optB88-vdW on rev-vdW-DF2 geometries run on hydroxylated wurtzite ZnO(0001), with 5.6 bridging OH per nm², ordered monolayer of the aminosilane C22H49NSi (O-H* + R-SiMe2(NMe2) → O-SiMe2R* + HNMe2, R = octadecyl), coverage 2.22 molecules nm⁻², 2 per surface cell (remark: not checked against measurements; the polar slab has an unscreened field) finished: grafting energy per molecule from the vapour onto the ungrafted surface (favourable when negative) = -2.78 eV